Calculated properties

* UCo5 (R-3m): DFT-r2SCAN density 11.23 g/cm³, energy above competing phases 35 meV/atom, cohesive energy 4.87 eV/atom, states at Fermi level 0.85 per eV per atom
* SrZnO (P4/nmm): DFT-r2SCAN density 5.69 g/cm³, energy above competing phases 46 meV/atom, cohesive energy 3.98 eV/atom, states at Fermi level 0.11 per eV per atom
* Mn4IrPd3 (I4mm): DFT-r2SCAN density 10.42 g/cm³, energy above competing phases 170 meV/atom, cohesive energy 4.40 eV/atom, states at Fermi level 0.50 per eV per atom
* MoS (Cm): r²SCAN+rVV10 density 6.23 g/cm³, energy above competing phases 49 meV/atom, cohesive energy 5.23 eV/atom, states at Fermi level 0.17 per eV per atom
* ZnAl2TaS6 (Cm): r²SCAN+rVV10 density 4.45 g/cm³, energy above competing phases 25 meV/atom, cohesive energy 4.79 eV/atom, states at Fermi level 0.09 per eV per atom
* Mo5Si2 (P-1): DFT-r2SCAN density 8.76 g/cm³, energy above competing phases 67 meV/atom, cohesive energy 5.64 eV/atom, states at Fermi level 0.51 per eV per atom
* Mn3Co2Ge5 (Pmmm): DFT-r2SCAN density 7.48 g/cm³, energy above competing phases 232 meV/atom, cohesive energy 3.80 eV/atom, states at Fermi level 0.39 per eV per atom
* Fe3O4 (C2/m): r²SCAN+U density 5.01 g/cm³, energy above competing phases 32 meV/atom [experiment: Fe3O4 (inverse spinel, Fd-3m): density = 5.2 g/cm³]
* FeCuC (C2/m): DFT-r2SCAN density 6.50 g/cm³, energy above competing phases 102 meV/atom, cohesive energy 5.29 eV/atom, states at Fermi level 0.30 per eV per atom
* CaCoCrWSe6 (P-1): DFT-r2SCAN density 6.13 g/cm³, energy above competing phases 113 meV/atom, cohesive energy 4.18 eV/atom, states at Fermi level 0.11 per eV per atom
* CoNi2Ge2 (Pnma): DFT-r2SCAN density 8.55 g/cm³, energy above competing phases 18 meV/atom, cohesive energy 4.55 eV/atom, states at Fermi level 0.37 per eV per atom
* VFe4Co (P4/mmm): DFT-r2SCAN density 7.78 g/cm³, energy above competing phases 20 meV/atom, cohesive energy 4.81 eV/atom, states at Fermi level 0.50 per eV per atom